Within optB88-vdW//rev-vdW-DF2, CH₃CHCHC(ads) → CH₂CHCHC(ads) + H(ads) on the Ru(10-11) surface (remark: not checked against measurements) is found to have a ΔE_rxn (species adsorbed separately) of -0.43 eV.